First-principles data

Formula; Symmetry; System; Theory; Remark; Result
K₂LiAlH₆(01-12) slab; R-3m, No. 166; K-terminated, with H beneath, from the bulk band edges; DFT-r2SCAN; -; ionization potential 3.52 eV
HgIn₄Te₂Se(001) slab; P2/m, No. 10; terminated by half a plane of HgTe, with 2 In beneath; r²SCAN+rVV10; -; work function 4.32 eV
GeS0.5Se0.5; Pnma; random alloy; r²SCAN+rVV10; -; formation energy -0.24 eV/atom
La₂GaN₃; C2/c, No. 15; V_Ga center, equilibrated with the crystal's decomposition phases; r²SCAN with HSE06 band edges; further charges may be stable; formation energy with Fermi level in mid gap 3.73 eV
ZnAu₂F₈; P2₁/c, No. 14; Fe_Zn center, in the growth environment that most promotes this defect; r²SCAN with HSE06 band edges; -; "formation energy with Fermi level at valence band top (charge +1) -1.32 eV; formation energy with Fermi level at valence band top (charge 0) 0.94 eV; formation energy with Fermi level at valence band top (charge -1) 5.01 eV; formation energy with Fermi level at valence band top (charge -2) 9.52 eV"
LaAuSb₂(001) slab; P4/nmm, No. 129; La-terminated, with Sb beneath and, on the other side, terminated by 2 Sb, with La beneath; r²SCAN+rVV10; -; "mean surface energy 1.04 J/m²; mean tensile surface stress averaged over directions -1.0 N/m"
cupric tungstate(221) slab; P-1, No. 2; terminated by 2 O, with CuO beneath, from the bulk band edges; DFT-r2SCAN; -; electron affinity 5.89 eV
scheelite-type potassium metaperiodate; -; V_K center; DFT-HSE06; further charges may be stable; "transition level above valence band (0/-1) 1.36 eV; transition level below conduction band (0/-1) 3.08 eV"
Mg₂OS(010) slab; Pmmn, No. 59; Mg₂OS-terminated, with Mg₂OS beneath, from the bulk band edges; DFT-HSE06; -; electron affinity 0.90 eV
MgCdSe2; P-4m2; Mg vacancy; r²SCAN+rVV10 with HSE06 band edges; -; "transition level above valence band (-1/-2) 1.54 eV; transition level below conduction band (-1/-2) 0.95 eV"
C₃₂H₂₂Cd₂N₆O₁₄; P-1, No. 2; -; r²SCAN+rVV10; -; "calculated layer band gap 2.89 eV; calculated layer least direct gap 2.89 eV"
Ca2BiO2(AsO4); Cmc21; La on Ca's site, in the growth that favours it most; r²SCAN with HSE06 band edges; -; "formation energy with Fermi level at valence band top (charge +1) -1.91 eV; formation energy with Fermi level at valence band top (charge -1) 4.75 eV"